First-principles data

tetragonal Pt4AlSi (P4/mmm) was studied in DFT-r2SCAN, where its real relative permittivity (n² − k²) at 633 nm equals -8.7 and its imaginary part of the dielectric constant at a wavelength of 633 nm equals 25.

monoclinic La6Co2Ru (C2/m) was studied in DFT-r2SCAN, where its real relative permittivity (n² − k²) at 633 nm equals 2.1 and its imaginary part of the dielectric constant at a wavelength of 633 nm equals 25.

orthorhombic PtCuAu (Cmcm) was studied in DFT-r2SCAN, where its real relative permittivity (n² − k²) at 633 nm equals -9.8 and its imaginary part of the dielectric constant at a wavelength of 633 nm equals 19.

Within DFT-r2SCAN, tetragonal La2Pt3AuSn4 (P-4m2) is found to have a real relative permittivity (n² − k²) at 633 nm of -0.99 and an imaginary part of the dielectric constant at a wavelength of 633 nm of 17.

Within DFT-r2SCAN, tetragonal YPd4Ge2 (P42/mnm) is found to have a real relative permittivity (n² − k²) at 633 nm of -7.8 and an imaginary part of the dielectric constant at a wavelength of 633 nm of 14.

Within r2SCAN+rVV10, orthorhombic Sn2Se2S (Cmc21) is found to have a real relative permittivity (n² − k²) at 633 nm of 9.1 and an imaginary part of the dielectric constant at a wavelength of 633 nm of 6.7.

monoclinic Nb2IrSe6 (C2/m) was studied in r2SCAN+rVV10, where its real relative permittivity (n² − k²) at 633 nm equals 13 and its imaginary part of the dielectric constant at a wavelength of 633 nm equals 6.2.

rhombohedral CaCuZn2 (R3m) was studied in DFT-r2SCAN, where its real relative permittivity (n² − k²) at 633 nm equals -8.8 and its imaginary part of the dielectric constant at a wavelength of 633 nm equals 6.5.

Within DFT-r2SCAN, trigonal V2W7 (P-3m1) is found to have a real relative permittivity (n² − k²) at 633 nm of -0.92 and an imaginary part of the dielectric constant at a wavelength of 633 nm of 24.

Within DFT-r2SCAN, monoclinic Ti5Nb2 (C2/c) is found to have a real relative permittivity (n² − k²) at 633 nm of -2.3 and an imaginary part of the dielectric constant at a wavelength of 633 nm of 28.

Within DFT-r2SCAN, tetragonal TaV2AuN (P4/mmm) is found to have a real relative permittivity (n² − k²) at 633 nm of 7.5 and an imaginary part of the dielectric constant at a wavelength of 633 nm of 24.

Within DFT-r2SCAN, cubic Fe2AlSi (Pm-3m) is found to have a real relative permittivity (n² − k²) at 633 nm of 8.5 and an imaginary part of the dielectric constant at a wavelength of 633 nm of 17.

Within DFT-r2SCAN, orthorhombic TiPdSi (Pnma) is found to have a real relative permittivity (n² − k²) at 633 nm of 0.14 and an imaginary part of the dielectric constant at a wavelength of 633 nm of 22.

Within DFT-r2SCAN, Pt3Cu8 (C2/m) is found to have a real relative permittivity (n² − k²) at 633 nm of -9.6 and an imaginary part of the dielectric constant at a wavelength of 633 nm of 18.

Within DFT-r2SCAN, trigonal BaCaPd2As2 (P-3m1) is found to have a real relative permittivity (n² − k²) at 633 nm of 2.3 and an imaginary part of the dielectric constant at a wavelength of 633 nm of 7.0.

tetragonal Mg6ZnGa (I4/mmm) was studied in DFT-r2SCAN, where its real relative permittivity (n² − k²) at 633 nm equals -33 and its imaginary part of the dielectric constant at a wavelength of 633 nm equals 14.

Within DFT-r2SCAN, orthorhombic La2CuGe6 (Amm2) is found to have a real relative permittivity (n² − k²) at 633 nm of -4.0 and an imaginary part of the dielectric constant at a wavelength of 633 nm of 15.

ScPt2Ge (Cmcm) was studied in DFT-r2SCAN, where its real relative permittivity (n² − k²) at 633 nm equals 11 and its imaginary part of the dielectric constant at a wavelength of 633 nm equals 21.

Within DFT-r2SCAN, orthorhombic Zr2Cu4Zn5 (Fmmm) is found to have a real relative permittivity (n² − k²) at 633 nm of -7.8 and an imaginary part of the dielectric constant at a wavelength of 633 nm of 25.

Within DFT-r2SCAN, cubic Cs2SrNpO6 (Fm-3m) is found to have a real relative permittivity (n² − k²) at 633 nm of 4.5 and an imaginary part of the dielectric constant at a wavelength of 633 nm of 0.54.

Within DFT-r2SCAN, Co4Ni3 (Immm) is found to have a real relative permittivity (n² − k²) at 633 nm of -8.5 and an imaginary part of the dielectric constant at a wavelength of 633 nm of 21.

tetragonal TaPt9Zn2 (P4/mmm) was studied in DFT-r2SCAN, where its real relative permittivity (n² − k²) at 633 nm equals 10 and its imaginary part of the dielectric constant at a wavelength of 633 nm equals 41.

orthorhombic Ta2Ni3Rh3 (Pmmm) was studied in DFT-r2SCAN, where its real relative permittivity (n² − k²) at 633 nm equals 19 and its imaginary part of the dielectric constant at a wavelength of 633 nm equals 40.

tetragonal NbIr2Pt (P4/mmm) was studied in DFT-r2SCAN, where its real relative permittivity (n² − k²) at 633 nm equals 18 and its imaginary part of the dielectric constant at a wavelength of 633 nm equals 43.